Within r2SCAN meta-GGA, an O atom (bonded to 2 In and 1 Ga; 2.92 Å from the defect) at an O vacancy holding one H (charge +1; as H on metal; the missing O was bonded to 2 In and 1 Ga; nearest metals In at 1.9 Å, In at 2.1 Å, Ga at 2.6 Å, Ga at 3.1 Å and Ga at 3.3 Å) in amorphous In-Ga oxide (In:Ga = 2:1) (remark: not checked against measurements; a learned potential made the glass; without the cell's charged background, about 0.2 eV higher per unit of positive charge; with the core hole its sign may differ) is found to have an initial-state contribution to the O 1s binding energy shift from the average over O atoms in the defect-free film of -0.39 eV and an initial-state ΔBE(O 1s) vs. the same atom without the defect of -0.03 eV.

An O atom (neighbours Ga at 1.83 Å (which has 4 O), Ga at 1.84 Å (4 O), Zn at 1.99 Å (4 O)) in amorphous InGaZnO4 of low density (4.75 g/cm³) (defect-free, quenched sample 1) was studied in r2SCAN meta-GGA (remark: not checked against measurements; a learned potential made the glass), where its initial-state contribution to the O 1s binding energy shift from the average over O atoms in the defect-free film equals 0.30 eV.

Within r2SCAN meta-GGA, an O atom (bonded to 1 In and 2 Ga; 3.84 Å from the defect) at interstitial H (charge -1; as H on metal; nearest metals In at 1.8 Å, In at 2.0 Å, Ga at 2.8 Å, In at 3.1 Å and Zn at 3.2 Å) in a-In–Ga–Zn–O with cation ratio In:Ga:Zn = 2:2:1 (remark: not checked against measurements; a learned potential made the glass; usually not the lowest form at this charge; without the cell's charged background, about 0.2 eV higher per unit of positive charge; with the core hole its sign may differ) is found to have an initial-state contribution to the O 1s binding energy shift from the average over O atoms in the defect-free film of -0.08 eV and an initial-state ΔBE(O 1s) vs. the same atom without the defect of -0.08 eV.

Within r2SCAN meta-GGA, an O atom (bonded to 3 In and 1 Ga; 3.78 Å from the defect) at an O vacancy (charge +2; the missing O was bonded to 3 In; nearest metals In at 2.3 Å, In at 2.4 Å, In at 2.5 Å, In at 2.8 Å and Ga at 3.7 Å) in amorphous In-Ga-O with In:Ga = 3:1 (remark: not checked against measurements; a learned potential made the glass; without the cell's charged background, about 0.2 eV higher per unit of positive charge; with the core hole its sign may differ) is found to have an initial-state contribution to the O 1s binding energy shift from the average over O atoms in the defect-free film of 0.63 eV and an initial-state ΔBE(O 1s) vs. the same atom without the defect of 0.22 eV.

Within r2SCAN meta-GGA, an O atom (bonded to 1 In, 1 Ga and 2 Zn; 3.49 Å from the defect) at interstitial H (charge -1; as H on metal; nearest metals Zn at 1.7 Å, In at 2.3 Å, In at 2.4 Å, In at 2.5 Å and In at 3.0 Å) in a-In–Ga–Zn–O with cation ratio In:Ga:Zn = 4:1:1 (remark: not checked against measurements; a learned potential made the glass; usually not the lowest form at this charge; includes a lasting rearrangement of the glass; without the cell's charged background, about 0.2 eV higher per unit of positive charge; with the core hole its sign may differ) is found to have an initial-state contribution to the O 1s binding energy shift from the average over O atoms in the defect-free film of 0.12 eV and an initial-state ΔBE(O 1s) vs. the same atom without the defect of -0.10 eV.

Within r2SCAN meta-GGA, an O atom (bonded to 1 In and 3 Ga; 2.81 Å from the defect) at interstitial H (charge -1; as H on metal; nearest metals Ga at 1.5 Å, In at 1.9 Å, In at 3.1 Å, Ga at 3.2 Å and Ga at 3.2 Å) in amorphous In-Ga-O with In:Ga = 1:1 (remark: not checked against measurements; a learned potential made the glass; usually not the lowest form at this charge; without the cell's charged background, about 0.2 eV higher per unit of positive charge; with the core hole its sign may differ) is found to have an initial-state contribution to the O 1s binding energy shift from the average over O atoms in the defect-free film of -0.02 eV and an initial-state ΔBE(O 1s) vs. the same atom without the defect of 0.01 eV.

An O atom (bonded to 2 In and 2 Zn; 2.90 Å from the defect) at interstitial H (charge -1; as a hydroxyl; nearest metals Zn at 2.3 Å, Zn at 2.5 Å, In at 2.6 Å, In at 2.6 Å and In at 2.9 Å) in amorphous In-Ga-Zn oxide (In:Ga:Zn = 3:1:2) was studied in r2SCAN meta-GGA (remark: not checked against measurements; a learned potential made the glass; it may ionize in a larger cell; metals trap two of the electrons, and in HSE06 such forms are almost never as stable as charge +1; without the cell's charged background, about 0.2 eV higher per unit of positive charge; with the core hole its sign may differ), where its initial-state contribution to the O 1s binding energy shift from the average over O atoms in the defect-free film equals -0.17 eV and its initial-state ΔBE(O 1s) vs. the same atom without the defect equals 0.05 eV.

An O atom (of a hydroxyl; neighbours Ga at 1.84 Å (which has 4 O), Zn at 2.14 Å (5 O), In at 2.28 Å (4 O); H at 1.026 Å; 1.03 Å from the defect) at interstitial H (charge -1; as a hydroxyl; nearest metals Ga at 2.4 Å, Ga at 2.6 Å, Zn at 2.6 Å, In at 2.7 Å and In at 2.8 Å) in a-In–Ga–Zn–O with cation ratio In:Ga:Zn = 5:1:3 was studied in r2SCAN meta-GGA (remark: not checked against measurements; a learned potential made the glass; it may ionize in a larger cell; metals trap two of the electrons, and in HSE06 such forms are almost never as stable as charge +1; includes a lasting rearrangement of the glass; without the cell's charged background, about 0.2 eV higher per unit of positive charge; with the core hole its sign may differ), where its initial-state contribution to the O 1s binding energy shift from the average over O atoms in the defect-free film equals 1.23 eV and its initial-state ΔBE(O 1s) vs. the same atom without the defect equals 1.43 eV.

Within r2SCAN meta-GGA, an O atom (bonded to 4 In; 3.21 Å from the defect) at interstitial H (charge -1; as H on metal; nearest metals Ga at 1.5 Å, In at 2.3 Å, In at 2.9 Å, In at 3.1 Å and In at 3.3 Å) in amorphous In-Ga-Zn oxide (In:Ga:Zn = 2:1:1) (remark: not checked against measurements; a learned potential made the glass; usually not the lowest form at this charge; includes a lasting rearrangement of the glass; without the cell's charged background, about 0.2 eV higher per unit of positive charge; with the core hole its sign may differ) is found to have an initial-state contribution to the O 1s binding energy shift from the average over O atoms in the defect-free film of -0.10 eV and an initial-state ΔBE(O 1s) vs. the same atom without the defect of 0.13 eV.

An O atom (bonded to 4 Zn; 3.07 Å from the defect) at an O vacancy holding one H (charge -1; as H on metal; the missing O was bonded to 1 Ga and 3 Zn; nearest metals Zn at 1.4 Å, Zn at 1.4 Å, Zn at 1.6 Å, Zn at 3.4 Å and Zn at 3.4 Å) in a-In–Ga–Zn–O with cation ratio In:Ga:Zn = 1:3:6 was studied in r2SCAN meta-GGA (remark: not checked against measurements; a learned potential made the glass; metals trap two of the electrons, and in HSE06 such forms are almost never as stable as charge +1; without the cell's charged background, about 0.2 eV higher per unit of positive charge; with the core hole its sign may differ), where its initial-state contribution to the O 1s binding energy shift from the average over O atoms in the defect-free film equals -0.17 eV and its initial-state ΔBE(O 1s) vs. the same atom without the defect equals 0.09 eV.

Within r2SCAN meta-GGA, an O atom (bonded to 1 In, 1 Ga and 1 Zn; 2.72 Å from the defect) at an O vacancy holding two H (charge +2; as one H on metal and a hydroxyl; the missing O was bonded to 2 In, 1 Ga and 1 Zn; nearest metals Zn at 1.9 Å, In at 2.2 Å, Ga at 2.4 Å, In at 2.6 Å and Zn at 3.2 Å) in a-In–Ga–Zn–O with cation ratio In:Ga:Zn = 2:1:2 (remark: not checked against measurements; a learned potential made the glass; without the cell's charged background, about 0.2 eV higher per unit of positive charge; with the core hole its sign may differ) is found to have an initial-state contribution to the O 1s binding energy shift from the average over O atoms in the defect-free film of 0.13 eV and an initial-state ΔBE(O 1s) vs. the same atom without the defect of 0.47 eV.

An O atom (bonded to 2 In and 1 Ga; 2.84 Å from the defect) at interstitial H (charge -1; as a hydroxyl; nearest metals Ga at 2.4 Å, Ga at 2.5 Å, Ga at 2.5 Å, Ga at 2.7 Å and In at 3.3 Å) in a-In–Ga–Zn–O with cation ratio In:Ga:Zn = 1:3:2 was studied in r2SCAN meta-GGA (remark: not checked against measurements; a learned potential made the glass; it may ionize in a larger cell; metals trap two of the electrons, and in HSE06 such forms are almost never as stable as charge +1; without the cell's charged background, about 0.2 eV higher per unit of positive charge; with the core hole its sign may differ), where its initial-state contribution to the O 1s binding energy shift from the average over O atoms in the defect-free film equals -0.32 eV and its initial-state ΔBE(O 1s) vs. the same atom without the defect equals -0.01 eV.